HSE06 + spin-orbit coupling predicts that hole transport in Sn₂S₃ (No. 11) has a S (300 K, doping 1e+18 cm⁻³) of 432 μV/K, a S (300 K, doping 1e+19 cm⁻³) of 240 μV/K, a S (300 K, doping 1e+20 cm⁻³) of 93 μV/K and a S (300 K, doping 1e+21 cm⁻³) of 39 μV/K.